compound  system  theory  remark  quadrupole coupling C_Q of ¹¹⁵In [MHz]
a-InGaZnO4 model prepared by cooling at 270 K/ps  In atom (bonded to 6 O; 3.04 Å from the defect) at interstitial H (charge -1; as H on metal; nearest metals Ga at 1.6 Å, Zn at 3.0 Å, In at 3.0 Å, Zn at 3.1 Å and Ga at 3.2 Å)  LAK on r2SCAN geometries  such values missed their lab check, which had only other elements; a learned potential made the glass; usually not the lowest form at this charge; includes a lasting rearrangement of the glass  156